DFT results

compound	space group	case	theory	result
ZnMgSe2	P-4m2	Na_Mg defect, an ordered alloy	r²SCAN+rVV10	net atomic charge of Na from Bader analysis, defect charge state +1 0.83 e; net atomic charge of Na from Bader analysis, defect charge state -1 0.82 e
MgZn3Se4	P-43m	Na on Zn's site, an ordered alloy	r2SCAN	net atomic charge of Na from Bader analysis, defect charge state -1 0.82 e
Al4Sb3As	P-43m	Na_i defect, an ordered alloy	r²SCAN+rVV10	net atomic charge of Na from Bader analysis, defect charge state +1 0.79 e